Simulation summary

r2SCAN gives tetragonal Sn5Ru8Ta3 (space group #123) a formation enthalpy of -0.26 eV atom⁻¹.

r2SCAN predicts that rhombohedral TiLuO3 (space group #148) has a formation enthalpy of -3.42 eV atom⁻¹.

r2SCAN predicts that trigonal Ga4Cd2Y3Ge2 (space group #164) has a formation enthalpy of -0.58 eV atom⁻¹.

r2SCAN gives rhombohedral InScI6 (space group #146) a formation enthalpy of -1.03 eV atom⁻¹.

r²SCAN+D4 predicts that monoclinic neodymium tritelluride (space group #11) has a formation enthalpy of -0.98 eV atom⁻¹.

r2SCAN gives monoclinic PbTl2Cs2 (space group #15) a formation enthalpy of -0.24 eV atom⁻¹.

r2SCAN predicts that monoclinic Hf6SrN4S4 (space group #10) has a formation enthalpy of -1.81 eV atom⁻¹.

r2SCAN gives Ni3Sn-type SnMn3 a formation enthalpy of -0.04 eV atom⁻¹.